First-principles data

Within HSE06, V_O near the HfSiO$_4$/Si(001) interface (depth 2.9 Å in a-HfSiO$_4$ from interface 2, the lower face of Si(001), with 3 Hf nearest neighbours) (remark: one site in one model; the carrier is trapped on other atoms nearby; this method missed its lab check) is found to have an isotropic hyperfine coupling constant A$_{iso}$ of the 29Si nucleus with the most spin density, charge state +1 of -272.5 MHz.